Within PBE0-D3(BJ)/SMD//B3LYP-D4 with 12 explicit outer waters, the [Ru(C3H2O4)(H2O)4]⁺(aq)/[Ru(C3H2O4)(H2O)4](aq) half-cell (ligand, in any protonation state: malonate) (remark: the method's mean absolute error on like measurements is 0.19 V) is found to have a standard reduction potential E° versus the standard hydrogen electrode of -0.14 V. the gas-phase reaction Cd(NMe2)2 → CdH(NMe2) + MeN=CH2 was studied in ωB97M(2)//PBE0-D3(BJ) (remark: not checked against measurements), where its ΔH_rxn at 298 K equals 61.9 kJ/mol. Within r2SCAN-D4/SMD//B3LYP-D4 with 12 explicit outer waters, the reaction [Ir(H2O)6]³⁺ + NH3 ⇌ [Ir(NH3)(H2O)5]³⁺ + H2O in aqueous solution (remark: the same calculation in ωB97M-V/SMD missed its lab check; the method's mean absolute error on like measurements is 1.9 log units) is found to have a log10 of the stability constant at 25 °C of 11.9. The reaction O-H* + InCp → O-In* + CpH (InCp = (cyclopentadienyl)indium) at a full inhibitor layer of (dimethylamino)trimethylsilane (bound by SiMe3(NMe2) + H* → SiC3H9* + C2H7N; 2.8 per nm²), less one molecule per cell, on amorphous SiO2 with 4.1 OH per nm² (1.45 nm² cell, gas at 10 Pa) was studied in transition-state theory on ωB97M-V//r2SCAN+rVV10 (remark: not checked against measurements; one patch of a glass that a learned potential made; the slab has a lower form; with estimated vibrations), where its Arrhenius activation energy of the surface reaction starting from the adsorbed state at 250 °C equals 1.00 eV, its log10 of the first-order rate constant for reaction of the adsorbed species, in s⁻¹, at 250 °C equals 3.2, its log10 of the reverse rate constant in s⁻¹ at 250 °C equals 4.7, its E_a for desorption of the gaseous product (Arrhenius, 250 °C) equals 0.43 eV, its decadic logarithm of the rate constant for release of the gaseous product from the surface in s⁻¹ at 250 °C equals 11.7 and its log10 of the reactive sticking probability at 250 °C equals -7.6. The etch reaction MgCl2(s) + 2 HBr(g) → MgBr2(g) + 2 HCl(g) of crystalline MgCl2 (space group R-3m) was studied in HSE06-D3(BJ)//r2SCAN+rVV10 (remark: only r2SCAN+rVV10 has a lab check's verdict), where its overall reaction energy per removed atom equals 2.56 eV. Within ωB97X-D3(BJ), the transition state of the gas-phase oxidative addition RhCl(CO)2 + NH3 → RhH(NH2)Cl(CO)2 (singlet path) is found to have an interatomic distance R(N-H) of the cleaving bond of 1.78 Å, a Mayer bond order for the N-H bond being cleaved of 0.31, a r_Rh–N (forming bond) of 1.97 Å, a forming-bond Rh-N Mayer BO of 0.77, a r_Rh–H (forming bond) of 1.55 Å and a forming-bond Rh-H Mayer BO of 0.72. The initial uptake of Mo(C6H6)2 after the inhibitor acetylacetone (enol) (100 Pa; a layer with a one-molecule gap in each cell wherever it stays) on bare W(110) vs. amorphous Si3N4 (4.3 nm⁻² NH2, 4.3 nm⁻² NH) (precursor pressure of 10 Pa) was studied in transition-state theory on optB88-vdW//r2SCAN+rVV10 (no better than guessing on published processes) (remark: r2SCAN+rVV10 missed its lab check on sticking probabilities; first steps on ideal surfaces, not a film's selectivity; one patch of a glass that a learned potential made; the slab has a lower form; this approach missed its lab check on selectivity; uptake on Si3N4 may be too low; uptake on W(110) may be too high), where its log10 of the uptake rate ratio of W(110) to Si3N4 at 150 °C equals 8.9, its log10 of the uptake rate ratio of W(110) to Si3N4 at 250 °C equals 8.0 and its log10 of the uptake rate ratio of W(110) to Si3N4 at 350 °C equals 7.4. The recoil ejection of F from the surface of surface formed when 6.8 F atoms per nm² are added to clean Si(100) with p(2×2) dimer buckling (outermost F coordinated to 1 Si of the surface, kicked straight out along the normal, lateral cell area 1.18 nm², 0 K) was studied in DFT (r2SCAN), where its length of the F-Si bond anchoring it to the surface prior to recoil equals 1.61 Å and its Bader charge on the kicked F atom before the kick equals -0.84 e. a pair of neutral K and Ni atoms in vacuum (lowest-energy electronic solution found, vs. two non-interacting atoms) was studied in scalar-relativistic LDA (remark: not checked against measurements), where its interaction energy ΔE_int at 1.8 Å equals -1.020 eV, its interaction energy ΔE_int at 2 Å equals -1.434 eV and its interaction energy ΔE_int at 2.2 Å equals -1.583 eV. Within PBEsol on HSE06 geometries, Si on Hf's site next to interstitial H in monoclinic HfO2 (space group P21/c) (charge 0, spin 1/2, about C1 symmetry, nucleus: Hf with 7 O at 2.04 to 2.24 Å, 3.37 Å from the atom with the most spin) (remark: this charge is never the stable one) is found to have a spin-up minus spin-down electron count in the atom's Voronoi cell of 0.008 electrons. Within harmonic transition-state theory on rev-vdW-DF2, PFO(ads) → PF(ads) + O(ads) on the Mo(110) surface (remark: this method missed its lab check on barriers) is found to have a log10(k_f/s⁻¹) at 200 °C of 8.8, a log10(k_f/s⁻¹) at 300 °C of 9.6, a log10(k_f/s⁻¹) at 400 °C of 10.1 and a log10 of the reverse rate coefficient in s⁻¹ per surface site at 300 °C, for unit coverages of the reacting species of -3.5. Within TASK, a near-interface Si dangling bond backed by three Si, HfO2 on Si(001) (distance from interface 1 0.6 Å, within Si, upper (001) face adjoining HfO2) (remark: one site in one model; a nearby site is lower; a lower state of another sort isn't counted; the same calculation in HSE06 failed its lab check) is found to have an effective correlation energy U (negative for negative-U behavior), charge state 0 of 0.94 eV. Within r2SCAN+rVV10//rev-vdW-DF2, cyclo[C(CH2CH3)CH2CH2CH2CH2CH]* + * → cyclo[C(CH2CH3)CH2CH2CH2CHCH]* + H* over Ru(0001) (remark: not checked against measurements) is found to have a Δ_rE for separately adsorbed species of -0.72 eV. Si–O bond rupture in the Si(NH2)3-OSiH3 cluster model of silicon oxynitride on reaction with H2O in aqueous medium (in neat water with 3 additional explicit waters, associative route) was studied in ωB97M-V/SMD//B3LYP-D4 (remark: this method missed its lab check), where its E_el(reactant complex) − E_el(separated reactants) equals -36.1 kJ/mol, its electronic energy of the first transition state (Si–O bond formation with hydrogen transfer) with respect to the isolated reactants equals 30.2 kJ/mol, its first-intermediate (adduct) electronic energy relative to the free reactants equals 27.9 kJ/mol, its E_el(TS2, 2 H transfers) − E_el(separated reactants) equals 29.6 kJ/mol, its E_el(INT2, adduct) − E_el(separated reactants) equals -76.9 kJ/mol and its third-step (H transfer) transition-state electronic energy relative to the reactants at infinite separation equals -38.4 kJ/mol. the gas-phase protolysis Rh(acac)(cod) + HCl → Rh(cod)Cl + Hacac (Hacac: acetylacetone (enol), acac: acetylacetonate, cod: 1,5-cyclooctadiene) was studied in ωB97X-D3(BJ), where its distance between the newly bonded Rh and Cl atoms in the first product equals 2.27 Å, its Mayer bond index for the Rh-Cl bond formed in the first product equals 0.83, its Hirshfeld partial charge on the Rh atom of the first product equals 0.36 e, its interatomic distance R(H-O) of the newly created bond in the second product equals 1.01 Å and its H–O Mayer bond order in the second product (new bond) equals 0.86. perovskite-phase SrTiO3 with 1 scandium and 1 tantalum co-substituted for titanium in every 4 formula units (most favorable arrangement found, cell and ions relaxed, space group P1, pseudo-cubic axes with a ≤ b ≤ c, monodomain fixed-strain response at 0 K) was studied in DFT-PBEsol (remark: the same calculation in r2SCAN+rVV10 missed its lab check; a very soft mode makes the permittivity uncertain along one axis; functionals disagree over twofold along one direction; functionals disagree on how polar it is; the cell is polar, so this may be a frozen ferroelectric's response; omits the quantum motion that keeps real SrTiO3 non-polar), where its isotropic average of the static dielectric tensor equals 77.2, its total (electronic + ionic) dielectric constant along a equals 70.8, its static dielectric constant along b equals 84.0 and its total (ionic + electronic) dielectric constant in the c direction equals 76.7. Within optB88-vdW//r2SCAN+rVV10, the reaction PCl3 → PCl2* + Cl* on H-capped germanium (100)-(2×1) surface, one H on each atom of the dimers (surface cell area 1.28 nm²) (remark: r2SCAN+rVV10 missed its lab check on barriers; a lower path may exist; a structure isn't fully relaxed; other bonds change too; the saddle may be that of another motion) is found to have an activation energy E_a referenced to the adsorbed state of 1.81 eV and an E_TS relative to the separated reactants of 1.40 eV. Within r2SCAN-D4//ωB97X-D3(BJ), the gas-phase dissociative ionization e⁻ + TiCpCl2 → TiCl2 + Cp⁺ + 2 e⁻ (remark: not checked against measurements) is found to have a minimum energy thermochemically required for the reaction at 0 K of 12.24 eV. An O atom (bonded to 1 In, 2 Ga and 1 Zn; to 2 Ga and 1 Zn without the defect; 2.88 Å from the defect) at interstitial H (charge -1; as H on metal; nearest metals Ga at 1.6 Å, Zn at 2.1 Å, Zn at 3.0 Å, In at 3.2 Å and Zn at 3.3 Å) in In-Ga-Zn oxide (amorphous, 1:1:2 metal atomic ratio) was studied in LAK on r2SCAN geometries (remark: such values missed their lab check; a learned potential made the glass; usually not the lowest form at this charge; includes a lasting rearrangement of the glass), where its C_Q(¹⁷O) equals 3.07 MHz. Within HSE06 on r2SCAN geometries, hexagonal ZnO (zinc oxide) (space group P63mc, No. 186) (wurtzite, uniaxial tension along [2-1-10], all other stress components relaxed) (remark: the same calculation in r2SCAN missed its lab check) is found to have a theoretical tensile strength (estimated at the strain of the r2SCAN stress peak) of 18.1 GPa. Within DD-r2SCAN, a Fe_Al center in wurtzite AlN (space group P63mc, No. 186) (most favourable atomic arrangement for each defect charge) (remark: not checked against measurements) is found to have a lowest of the three principal elastic dipole components, charge -1, Fermi level pinned to the VBM (positive = lattice dilation) of 0.7 eV, an intermediate principal double-force moment of the defect (elastic dipole, positive = expansive), charge -1, Fermi level at the top of the valence band of 11.3 eV and a maximum principal elastic dipole, charge -1, E_F − E_VBM = 0 (positive for expansion) of 11.3 eV. An In atom (with a share of the trapped electrons; neighbours O at 2.11, 2.14, 2.16 and 2.16 Å; nearest metal In at 2.80 Å; 5.32 Å from the defect) at interstitial H (charge -1; as a hydroxyl; nearest metals Ga at 2.4 Å, Ga at 2.6 Å, Zn at 2.6 Å, In at 2.7 Å and In at 2.8 Å) in In-Ga-Zn oxide (amorphous, 5:1:3 metal atomic ratio) was studied in DFT (r2SCAN) (remark: such values missed their lab check, which had only other elements; a learned potential made the glass; it may ionize in a larger cell; metals trap two of the electrons, and in HSE06 such forms are almost never as stable as charge +1; includes a lasting rearrangement of the glass), where its C_Q(¹¹⁵In) equals 211 MHz and its asymmetry parameter of the nuclear quadrupole interaction equals 0.34. the gas-phase reaction SiCl4 + H2O → SiCl3(OH) + HCl was studied in transition-state theory on ωB97M-V//PBE0-D3(BJ) (remark: not checked against measurements; the barrier from the reactants' complex may be much higher), where its common logarithm of the pseudo-unimolecular rate constant in s⁻¹ at 200 °C with the co-reactant at 100 Pa equals -6.6, its common logarithm of the pseudo-unimolecular rate constant in s⁻¹ at 300 °C with the co-reactant at 100 Pa equals -4.9 and its common logarithm of the pseudo-unimolecular rate constant in s⁻¹ at 400 °C with the co-reactant at 100 Pa equals -3.7. The reaction C2H5* → H* + C2H4(g) (β-hydride elimination; the group's β H atom goes to the Si atom that bore the alkyl) at two bonded surface atoms (Si-C2H5 and C-H) on 4H-SiC(11-20) with all other sites capped by H (1.07 nm² supercell) was studied in transition-state theory on HSE06-D3(BJ)//r2SCAN+rVV10 (remark: not checked against measurements), where its log10 of the rate constant in s⁻¹ at 1100 °C equals -3.0, its log10 of the rate constant in s⁻¹ at 1350 °C equals -0.4 and its log10 of the rate constant in s⁻¹ at 1600 °C equals 1.5.